| Crystal | Case | Method | Remark | Result |
|---|---|---|---|---|
| α-cristobalite SiO2(101) with 4.9 single silanols per nm² | C atom (in C8H21HfN2; bonded to 2 H, N and C; C-N 1.45 Å, C-C 1.53 Å) of the adsorbed product of the step O-Hf(NEt2)3* → O-HfH(NEt2)2* + EtN=CHMe (earlier: Hf(NEt2)4 binds at O-H and loses NEt2 as HNEt2), coverage 0.61 per nm² | HSE06 ΔSCF on r2SCAN+rVV10 geometries | not checked against measurements; the product may have lower forms | core-level C 1s binding-energy shift (relative to C bonded to 2 H, N and C in gaseous Hf(NEt2)4) 0.59 eV |
| bare Si(100) in the p(2×2) buckled-dimer reconstruction | C atom (bonded to 3 H and C) of intact adsorbed EtSH, adsorption density 0.85 nm⁻² | r2SCAN ΔSCF on r2SCAN+rVV10 geometries | not checked against measurements; at best metastable, as a reacted form is lower | C 1s BE shift referenced to C with 3 H and one C as bonded neighbours in ethanethiol vapour -0.40 eV; initial-state part of the C 1s shift (relative to C bonded to 3 H and C in gaseous EtSH) 1.22 eV; final-state (screening) part of the C 1s shift (relative to C bonded to 3 H and C in gaseous EtSH) -1.62 eV |
| adsorbate-free Mo (110) facet | C atom (in C4H10AlO; bonded to 3 H and C; 2.8 Å above the adsorbate-free surface's top heavy atom) of reacted AlMe2(OiPr) (split into C4H10AlO (on Mo) and CH3 (on Mo)), adsorption density 0.89 nm⁻² | r2SCAN ΔSCF on r2SCAN+rVV10 geometries | not checked against measurements; other products may be lower | core-level C 1s binding-energy shift (relative to C bonded to 3 H and C in gaseous AlMe2(OiPr), after adding the adsorbate-free surface's work function) -0.88 eV; initial-state part of the C 1s shift (relative to C bonded to 3 H and C in gaseous AlMe2(OiPr), after adding the adsorbate-free surface's work function) 1.92 eV; final-state (screening) part of the C 1s shift (relative to C bonded to 3 H and C in gaseous AlMe2(OiPr), after adding the adsorbate-free surface's work function) -2.80 eV |
| adsorbate-free Cu (111) facet | C atom (bonded to N and 2 C; C-N 1.37 Å, C-C 1.40 to 1.41 Å) of intact adsorbed benzotriazole, adsorption density 1.14 nm⁻² | r2SCAN ΔSCF on r2SCAN+rVV10 geometries | not checked against measurements | core-level C 1s binding-energy shift (relative to C bonded to N and 2 C in gaseous benzotriazole, 1.38, 1.40 and 1.41 Å from its heavy neighbours, after adding the adsorbate-free surface's work function) -0.52 eV; initial-state part of the C 1s shift (relative to C bonded to N and 2 C in gaseous benzotriazole, 1.38, 1.40 and 1.41 Å from its heavy neighbours, after adding the adsorbate-free surface's work function) 1.96 eV; final-state (screening) part of the C 1s shift (relative to C bonded to N and 2 C in gaseous benzotriazole, 1.38, 1.40 and 1.41 Å from its heavy neighbours, after adding the adsorbate-free surface's work function) -2.48 eV |
| CoSi2(111) (bare, Si-Co-Si termination) | C atom (bonded to 3 H and N; one of 4 alike) of intact adsorbed Zr(NEtMe)4, adsorption density 0.91 nm⁻² | r2SCAN ΔSCF on r2SCAN+rVV10 geometries | not checked against measurements | core-level C 1s binding-energy shift (relative to C bonded to 3 H and N in gaseous Zr(NEtMe)4, after adding the adsorbate-free surface's work function) -0.22 eV; initial-state part of the C 1s shift (relative to C bonded to 3 H and N in gaseous Zr(NEtMe)4, after adding the adsorbate-free surface's work function) 1.77 eV; final-state (screening) part of the C 1s shift (relative to C bonded to 3 H and N in gaseous Zr(NEtMe)4, after adding the adsorbate-free surface's work function) -1.99 eV |
| adsorbate-free Ru (0001) facet | C atom (bonded to 3 H and C; one of 3 alike) of intact adsorbed tBuCOOH, adsorption density 0.99 nm⁻² | RPBE ΔSCF on r2SCAN+rVV10 geometries | not checked against measurements; the hole is probably overscreened in this small cell; a charge-transfer final state, so the main line may lie higher | core-level C 1s binding-energy shift (relative to C bonded to 3 H and C in gaseous tBuCOOH, after adding the adsorbate-free surface's work function) -0.14 eV |
| a-Al2O3 (7.2 F/nm²) | C atom (bonded to 3 H and In, and to Al of the surface) of intact adsorbed InMe3, adsorption density 0.90 nm⁻² | r2SCAN ΔSCF on r2SCAN+rVV10 geometries | not checked against measurements; one small patch, and a learned potential made the glass; the surface is metastable, as it has a lower form; at best metastable, as a reacted form is lower; a bond of the surface opens | ΔE_B(C 1s) relative to gas-phase TMIn (C bound to 3 H and In) 1.07 eV; initial-state part of the C 1s shift (relative to C bonded to 3 H and In in gaseous InMe3) 1.62 eV; final-state (screening) part of the C 1s shift (relative to C bonded to 3 H and In in gaseous InMe3) -0.55 eV |
| amorphous Si3N4 bearing 4.3 NH2 groups and 4.3 NH groups per square nanometer | C atom (bonded to 3 H and Al; one of 2 alike) of intact adsorbed AlMe2Cl, adsorption density 0.86 nm⁻² | r2SCAN ΔSCF on r2SCAN+rVV10 geometries | not checked against measurements; one small patch, and a learned potential made the glass; the surface is metastable, as it has a lower form | C 1s binding energy shift relative to C bonded to 3 H and Al in gas-phase AlMe2Cl -2.84 eV; initial-state part of the C 1s shift (relative to C bonded to 3 H and Al in gaseous AlMe2Cl) -1.87 eV; final-state (screening) part of the C 1s shift (relative to C bonded to 3 H and Al in gaseous AlMe2Cl) -0.97 eV |
| hydroxylated monoclinic HfO2(-111), with 2.3 terminal OH, 2.3 bridging OH and 2.3 H2O per nm² | C atom (in CHO2; bonded to H and 2 O) of reacted HCOOH (split into CHO2 (on Hf) and H (on O)), coverage 0.76 per nm² | r2SCAN ΔSCF on r2SCAN+rVV10 geometries | not checked against measurements; other products may be lower; less sure, as electrons probably drifted into a level that the hole pulls down | C 1s BE relative to that of C coordinated to H and 2 O in HCOOH vapor -2.21 eV; final-state (screening) part of the C 1s shift (relative to C bonded to H and 2 O in gaseous HCOOH) -2.01 eV |
| SiO2 on (1-100) 4H-SiC | C atom (bonded to 4 Si at 1.88 to 1.89 Å; 6.4 Å into the 4H-SiC from the interface) in a stack | r2SCAN ΔSCF on HSE06 geometries | atoms' shifts narrowly missed their lab check; one small model of the interface | C 1s CLS vs. mean BE inside 4H-SiC -0.01 eV |
| clean surface of InGaZnO4 in the amorphous phase | C atom (bonded to 3 H and C) of intact adsorbed EtOH, adsorption density 0.86 nm⁻² | PBEsol ΔSCF on r2SCAN+rVV10 geometries | not checked against measurements; one small patch, and a learned potential made the glass | core-level C 1s binding-energy shift (relative to C bonded to 3 H and C in gaseous EtOH) -0.03 eV |
| bare Rh(111) | C atom (bonded to 2 C and N, and to Rh of the surface) of intact adsorbed aniline, coverage 1.01 per nm² | r2SCAN ΔSCF on r2SCAN+rVV10 geometries | not checked against measurements | core-level C 1s binding-energy shift (relative to C bonded to N and 2 C in gaseous aniline, after adding the adsorbate-free surface's work function) -0.49 eV; initial-state part of the C 1s shift (relative to C bonded to N and 2 C in gaseous aniline, after adding the adsorbate-free surface's work function) 2.49 eV; final-state (screening) part of the C 1s shift (relative to C bonded to N and 2 C in gaseous aniline, after adding the adsorbate-free surface's work function) -2.98 eV |
| monoclinic ZrO2 | pair made of a C-on-O substitution and a missing O atom, charge 0, on the O site with 3 Zr at 2.05 to 2.16 Å and the O site with 4 Zr at 2.15 to 2.27 Å, atom: C with 4 Zr at 2.09 to 2.26 Å and 1 O at 2.71 Å, part of the defect | PBEsol ΔSCF on r2SCAN geometries | such values missed their lab check; less sure, as charge may have moved towards the hole | C 1s core-level shift with respect to the carbon interstitial in the +4 charge state -10.32 eV |
| adsorbate-free Ir (111) facet | C atom (bonded to 3 H and C; C-C 1.52 Å; 2.9 Å above the adsorbate-free surface's top heavy atom) of intact adsorbed AlEt3, adsorption density 0.98 nm⁻² | RPBE ΔSCF on r2SCAN+rVV10 geometries | not checked against measurements; partly dissociated, with a bond stretched by over 18% | core-level C 1s binding-energy shift (relative to C bonded to 3 H and C in gaseous AlEt3, after adding the adsorbate-free surface's work function) -0.88 eV |
| clean TiN(100) | C atom (in C2H6N; bonded to 3 H and N; one of 2 alike) of the adsorbed product of the step Hf(NMe2)4 → Hf(NMe2)3* + NMe2*, adsorption density 0.86 nm⁻² | RPBE ΔSCF on r2SCAN+rVV10 geometries | not checked against measurements; the program warned about the relaxation's electronic state; the product may have lower forms; the hole is probably overscreened in this small cell | ΔBE(C 1s) vs. C bonded to 3 H and N in Hf(NMe2)4(g) after adding Φ of the adsorbate-free surface -2.18 eV |
| hydroxylated wurtzite ZnO(0001), with 5.6 bridging OH per nm² | C atom (in CH3; bonded to 3 H, and to Zn of the surface) of reacted InMe3 (split into C2H6In (on O) and CH3 (on Zn)), coverage 0.92 per nm² | r2SCAN ΔSCF on r2SCAN+rVV10 geometries | not checked against measurements; the slab has an unscreened polarization field; other products may be lower | ΔE_B(C 1s) relative to gas-phase TMIn (C bound to 3 H and In) -3.22 eV; initial-state part of the C 1s shift (relative to C bonded to 3 H and In in gaseous InMe3) -1.80 eV; final-state (screening) part of the C 1s shift (relative to C bonded to 3 H and In in gaseous InMe3) -1.42 eV |
| clean RuAl(110) | C atom (bonded to 3 H and Pt, and to Ru of the surface) of intact adsorbed Pt(MeCp)Me3, adsorption density 1.00 nm⁻² | PBEsol ΔSCF on r2SCAN+rVV10 geometries | not checked against measurements; partly dissociated, with a bond stretched by over 18%; at best metastable, as a reacted form is lower | C 1s binding energy shift relative to C bonded to 3 H and Pt in gas-phase MeCpPtMe3, with the work function of the adsorbate-free surface added -0.69 eV |